With DFT-r2SCAN, we obtain for monoclinic La<sub>2</sub>PtGe (P2<sub>1</sub>/m) a bulk modulus of 72 GPa.
Calculations on monoclinic AcSiSe<sub>3</sub> (P2<sub>1</sub>/c) with DFT-r2SCAN yield a volume of 28.1 Å³ per atom.